anatase-type zirconium dioxide, (0 0 1) slab, 13.3 Å film by optB88-vdW => ionization potential 5.90 eV